Computed values

4H hexagonal silver, neutral vacancy (VAg) (site 2 of 2), 36-atom cell | WC (remark: doubtful) | DOS within ~0.4 eV of E_F: 0.285 states/eV per atom